{"compound": "ordered Cd0.5Hg0.5Se0.5Te0.5", "space_group": "P2, No. 3", "method": "r²SCAN", "unit-cell edge length a [Å]": 7.728, "unit cell dimension b [Å]": 4.381, "unit cell dimension c [Å]": 10.14}
{"compound": "CuNiSr2P2", "space_group": "P-6m2, No. 187", "system": "(11-20)-oriented surface, 5.9 Å thick film", "method": "GGA-PBEsol", "work function [eV]": 3.34}
{"compound": "Ga4NP2Sb", "space_group": "Pmm2, No. 25", "system": "V_Ga^{×} (next to 4 P), pure-element reservoirs, 32-atom supercell", "method": "r²SCAN", "E_f [eV]": 3.11}
{"compound": "Al3Ga3As4Sb2", "space_group": "Pmm2, No. 25", "system": "Ga_Sb^{×} (site 2 of 2), pure-element reservoirs, 24-atom supercell", "method": "HSE", "remark": "doubtful: it includes the strain energy of another functional's geometry", "E_f [eV]": 1.86}
{"compound": "V5S4", "space_group": "I4/m, No. 87", "system": "(101)-oriented surface, 5.9 Å thick film", "method": "GGA-PBEsol", "work function [eV]": 3.84}
{"compound": "aluminum", "space_group": "R-3m, No. 166", "system": "(10-10)-oriented surface, 10.7 Å thick film", "experiment": "bulk Al (Fm-3m): band gap = 0 eV (a metal, no gap)", "method": "GGA-PBEsol", "theoretical bandgap energy [eV]": 0.00}
{"compound": "Sn6Se11S", "space_group": "Cm, No. 8", "method": "r2SCAN+D3(BJ)", "mixing enthalpy with respect to R-3m SnS2 and R-3m SnSe2 [meV/atom]": 2.800}
{"compound": "Mg2SbAs3", "space_group": "Cmc21", "method": "PET-MAD-S 1.6+D3(BJ) (machine-learned potential)", "volume per atom [Å³/atom]": 27.1}
{"compound": "vanadium tetraphosphide", "system": "(001)-oriented film, about 8 Å thick, with antimony in place of the outermost phosphorus", "method": "r²SCAN", "work function [eV]": 4.75}
{"compound": "In2Pd4LaMg", "space_group": "R-3m, No. 166", "method": "GGA-PBEsol", "electronic DOS in a window of about ±0.4 eV centered on the Fermi energy [states/eV per atom]": 0.504}
{"compound": "BiCuSrS3", "space_group": "P21/m, No. 11", "system": "(010)-oriented surface, 7.9 Å thick film", "method": "HSE", "theoretical bandgap energy [eV]": 2.11}
{"compound": "ordered Sc0.4In0.4Ga0.2N", "space_group": "C2/m, No. 12", "system": "(100)-oriented surface, 9.2 Å thick film", "method": "HSE", "theoretical bandgap energy [eV]": 0.00}